According to rev-vdW-DF2, Na_Mo in free-standing monolayer 2H-MoS2 (remark: not checked against measurements) has a formation energy when neutral (from bcc Na and bcc Mo) of 5.55 eV.
According to r²SCAN+rVV10, Bi on W's site in free-standing monolayer 2H-WSe2 (remark: not checked against measurements) has a formation energy when neutral (from solid Bi and bcc W) of 5.01 eV.